Calculated properties

Compound  Symmetry  Theory  Result
Ra5CrN5  C2/m  r²SCAN+rVV10  ρ 7.21 g cm⁻³; energy above the convex hull of competing phases -33 meV/atom; E_coh 4.10 eV/atom
V3Co  Pm-3n  r²SCAN, Reuss's bound at 300 K  r2SCAN Reuss-averaged bulk modulus at 300 K 221.2 GPa
Lu6WO12  R-3  HSE  calculated E_gap 4.50 eV
Sr5Nb4O15  P-3m1  r²SCAN  magnetic moment 0.00 μ_B/atom